Computed values

We ran PBE+D3(BJ) on WMoS2Se2 (Cm) (+1.2% uniaxial strain along [001]) and found that its cell volume per atom is 18.6 Å3/atom. We ran DFT-PBE on FeB-type HfSi (Pnma) (-3% biaxial strain in the (001) plane, other dimensions held) and found that its calculated electronic band gap is 0.00 eV.